Computed values

1. cubic Sr2NiAsO6 in Fm-3m: r²SCAN+U permittivity at 633 nm (ε1) 2.3, permittivity at 633 nm (ε2) 0.26
2. tetragonal Rh5In7 in I4mm: DFT-r2SCAN permittivity at 633 nm (ε1) -7.3, permittivity at 633 nm (ε2) 17
3. orthorhombic SrCu4Si2 in Cmmm: DFT-r2SCAN permittivity at 633 nm (ε1) -4.5, permittivity at 633 nm (ε2) 10
4. orthorhombic PdPtB in Pmn21: DFT-r2SCAN permittivity at 633 nm (ε1) 6.9, permittivity at 633 nm (ε2) 18
5. orthorhombic HfZr3 in Imm2: DFT-r2SCAN permittivity at 633 nm (ε1) -3.1, permittivity at 633 nm (ε2) 31
6. monoclinic Ru2Rh in C2/m: DFT-r2SCAN permittivity at 633 nm (ε1) -6.9, permittivity at 633 nm (ε2) 52
7. Au2Zn8Sn in C2/m: DFT-r2SCAN permittivity at 633 nm (ε1) -36, permittivity at 633 nm (ε2) 16
8. CaRhIr2Ga4 in R-3m: DFT-r2SCAN permittivity at 633 nm (ε1) 3.6, permittivity at 633 nm (ε2) 22
9. monoclinic Pd6AgZn in C2/m: DFT-r2SCAN permittivity at 633 nm (ε1) -9.8, permittivity at 633 nm (ε2) 21
10. tetragonal Sc2NiZn in P4/mmm: DFT-r2SCAN permittivity at 633 nm (ε1) 0.92, permittivity at 633 nm (ε2) 7.7
11. tetragonal Sr2Rh3IrGa4 in P-4m2: DFT-r2SCAN permittivity at 633 nm (ε1) -8.1, permittivity at 633 nm (ε2) 20
12. orthorhombic Zr2InN in Cmcm: DFT-r2SCAN permittivity at 633 nm (ε1) 1.2, permittivity at 633 nm (ε2) 16
13. monoclinic Sc8Co2Ru in C2/m: DFT-r2SCAN permittivity at 633 nm (ε1) 7.1, permittivity at 633 nm (ε2) 19
14. tetragonal Ti5Fe4Ni in P4/mmm: DFT-r2SCAN permittivity at 633 nm (ε1) 6.1, permittivity at 633 nm (ε2) 25
15. monoclinic YPdAl3 in P21/m: DFT-r2SCAN permittivity at 633 nm (ε1) -0.80, permittivity at 633 nm (ε2) 23
16. Y3Sb2S in Immm: r²SCAN+rVV10 permittivity at 633 nm (ε1) 8.6, permittivity at 633 nm (ε2) 6.7
17. cubic EuPd3 in Pm-3m: DFT-r2SCAN permittivity at 633 nm (ε1) 5.1, permittivity at 633 nm (ε2) 17
18. tetragonal Sc5PtAl4 in P4/mmm: DFT-r2SCAN permittivity at 633 nm (ε1) -2.5, permittivity at 633 nm (ε2) 27
19. orthorhombic CuAg5Zn2 in Amm2: DFT-r2SCAN permittivity at 633 nm (ε1) -21, permittivity at 633 nm (ε2) 5.1
20. monoclinic MgAgGa3 in P21/m: DFT-r2SCAN permittivity at 633 nm (ε1) -23, permittivity at 633 nm (ε2) 30
21. hexagonal TaNi6Ga in P-6m2: DFT-r2SCAN permittivity at 633 nm (ε1) 0.32, permittivity at 633 nm (ε2) 33
22. A15 V3Ir: DFT-r2SCAN permittivity at 633 nm (ε1) -4.3, permittivity at 633 nm (ε2) 40
23. LaAgZn2 in Fm-3m: DFT-r2SCAN permittivity at 633 nm (ε1) -7.1, permittivity at 633 nm (ε2) 21
24. rhombohedral Hf2Te3 in R-3: r²SCAN+rVV10 permittivity at 633 nm (ε1) 5.8, permittivity at 633 nm (ε2) 9.2
25. Mg5AgSn4 in P4/mmm: DFT-r2SCAN permittivity at 633 nm (ε1) -23, permittivity at 633 nm (ε2) 16
26. tetragonal TaPt6In in P4/mmm: DFT-r2SCAN permittivity at 633 nm (ε1) 14, permittivity at 633 nm (ε2) 36
27. SrCaLa2Se4 in P2/m: r²SCAN+rVV10 permittivity at 633 nm (ε1) 1.2, permittivity at 633 nm (ε2) 2.4
28. monoclinic La2Zn2Al3 in C2/m: DFT-r2SCAN permittivity at 633 nm (ε1) -0.19, permittivity at 633 nm (ε2) 28
29. tetragonal TaNiPd6 in I4/mmm: DFT-r2SCAN permittivity at 633 nm (ε1) -9.9, permittivity at 633 nm (ε2) 36
30. tetragonal NiRhCu6 in P4/mmm: DFT-r2SCAN permittivity at 633 nm (ε1) -6.6, permittivity at 633 nm (ε2) 18
31. orthorhombic HfTiSi2 in Pmc21: DFT-r2SCAN permittivity at 633 nm (ε1) 1.4, permittivity at 633 nm (ε2) 18
32. orthorhombic Ni6AlB2 in Immm: DFT-r2SCAN permittivity at 633 nm (ε1) -5.5, permittivity at 633 nm (ε2) 22